Computed values

Within r2SCAN, an In atom (bonded to 6 O; 2.71 Å from the defect) at interstitial H (charge +1; as a hydroxyl; nearest metals Zn at 2.4 Å, In at 2.7 Å, In at 2.9 Å, Zn at 2.9 Å and In at 2.9 Å) in InGaZnO4 in the amorphous phase (remark: not checked against measurements; a learned potential made the glass; includes a lasting rearrangement of the glass; without the cell's charged background, about 0.2 eV higher per unit of positive charge; with the core hole its sign may differ) is found to have an In 1s XPS binding energy shift (initial-state approximation) referenced to the mean of all In sites in the defect-free film of -0.09 eV and an In 1s binding energy shift in the initial-state approximation, relative to the same atom without the defect of 0.03 eV.